Calculated properties

r2SCAN+rVV10 predicts that an adjacent Fe-on-Mo and O-on-S substitution pair in suspended monolayer 2H-MoS$_2$ (remark: not checked against measurements) has an association energy (neutral pair from neutral constituents, energy released on pairing) of 0.05 eV.